Calculated properties

an O vacancy near the interface of amorphous SiO2 on β-Ga2O3(-201) (4.2 Å into the amorphous SiO2 from interface 2, at a site bonded to 2 Si) was studied in TASK (remark: one site in one model; shallow levels aren't counted), where its ground-state charge q at the p-type limit (EF = VBM) of β-Ga2O3 equals 2 e and its stable charge with the Fermi level at the CBM of β-Ga2O3 equals 0.00 e.